DFT results

HSE06 hybrid DFT gives an iridium-for-gallium substitution (Ir_Ga) in ZnGaInO₄ in P2/m (Ga and Zn ordered in rows, charge 0, spin 1, about Cs symmetry, nucleus: Ga with 5 O at 1.91 to 2.04 Å, 3.12 Å from the atom with the most spin) a nuclear quadrupole coupling constant (NQCC) of gallium-69 of 11.2 MHz, a quadrupole asymmetry parameter of 0.32, a spin density integrated over the atom's Voronoi cell of -0.002 electrons, an integrated s spin density inside the atomic PAW sphere of -0.002 electrons and an integrated p spin density inside the atomic PAW sphere of -0.001 electrons.